optB88-vdW gives Ti2Co3Ir3 (R-3m) a near-Fermi-level density of states (DOS, window half-width ≈ 0.4 eV) of 1.169 states/eV per atom.